Computed values

DFT (LDA) run on Zr2MoPt (Fm-3m) finished: N(E) within ~0.2 eV of EF = 0.451 states/eV per atom, average vF = 4.474 10⁵ m/s
DFT (LDA) run on MgHfZn2 (Fm-3m) finished: N(E) within ~0.2 eV of EF = 0.276 states/eV per atom, average vF = 6.131 10⁵ m/s
rVV10 run on TaAs2 (P6222), at 10 gigapascals finished: N(E) within ~0.2 eV of EF = 0.547 states/eV per atom
PBEsol+SOC run on La2NiSn (R3m) finished: N(E) within ~0.2 eV of EF = 0.623 states/eV per atom
DFT-PBEsol run on AuCoSe2 (P63/mmc) finished: N(E) within ~0.2 eV of EF = 0.308 states/eV per atom, Voigt–Reuss–Hill shear modulus = 27.65 GPa, Young's modulus (Voigt–Reuss–Hill average) = 75.88 GPa, elastic stiffness coefficient c11 = 115.1 GPa, elastic stiffness coefficient c12 = 62.94 GPa, elastic stiffness coefficient c13 = 79.50 GPa
DFT-HSE06 run on Y2SnN2 (I4/mmm) finished: N(E) within ~0.2 eV of EF = 0.126 states/eV per atom
DFT-HSE06 run on cubic ZrC, -1% [111] uniaxial strain finished: N(E) within ~0.2 eV of EF = 0.105 states/eV per atom, strain energy = 1.728 meV/atom, uniaxial stress σ (positive in tension) = -4.266 GPa
SCAN run on Hf2PtSe6 (P-3m1), in the Hf2PtS6 lattice finished: N(E) within ~0.2 eV of EF = 0.089 states/eV per atom
DFT-r2SCAN run on NiAgAl (Cmcm), in the NiCuAl lattice finished: N(E) within ~0.2 eV of EF = 0.246 states/eV per atom
optB88-vdW run on Ir5RhSi4 (C2/m), (001) biaxial strain, ε = +3.6% finished: N(E) within ~0.2 eV of EF = 0.242 states/eV per atom
vdW-DF3-opt2 run on AuGeP2 (I-42d) finished: N(E) within ~0.2 eV of EF = 0.485 states/eV per atom
DFT-r2SCAN run on Ge3Te4 (R-3m) (remark: doubtful) finished: N(E) within ~0.2 eV of EF = 0.484 states/eV per atom
DFT-HSE06 run on WRuSiGe3 (Cm) finished: N(E) within ~0.2 eV of EF = 0.285 states/eV per atom
DFT-PBEsol run on MgLaAl2 (P4/mmm) finished: N(E) within ~0.2 eV of EF = 0.472 states/eV per atom, Voigt–Reuss–Hill shear modulus = 42.38 GPa, Young's modulus (Voigt–Reuss–Hill average) = 101.8 GPa, elastic stiffness coefficient c11 = 102.0 GPa, elastic stiffness coefficient c12 = 21.30 GPa, elastic stiffness coefficient c13 = 39.01 GPa
DFT-PBEsol run on ordered W1.5Mo0.5Ru (Cmmm), in the Nb3MoRu2 lattice finished: N(E) within ~0.2 eV of EF = 0.943 states/eV per atom, intraband plasma frequency ωp (isotropic average) = 4.184 eV, directionally averaged resistivity–mean free path product = 10.39 10⁻¹⁶ Ω m²
HSE12 run on La2PtAuZn4 (Amm2) finished: N(E) within ~0.2 eV of EF = 0.371 states/eV per atom